DFT results

PBEsol on rescaled r2SCAN geometries run on WSi2 in I4/mmm, hydrogen at an interstitial site, 1 bar H2 atmosphere, in the absence of compound formation (remark: not checked against measurements) finished: log10 of the solubility in H atoms per host atom (100 °C) = -20.2, log10 of the solubility in H atoms per host atom (400 °C) = -12.7, log10 of the solubility in H atoms per host atom (800 °C) = -9.3
r2SCAN+rVV10 on rescaled r2SCAN geometries run on Ta4N3 in I4/mmm, hydrogen at an interstitial site, 1 bar H2 atmosphere, in the absence of compound formation (remark: not checked against measurements) finished: log10 of the solubility in H atoms per host atom (100 °C) = -2.6, log10 of the solubility in H atoms per host atom (400 °C) = -3.2, log10 of the solubility in H atoms per host atom (800 °C) = -3.4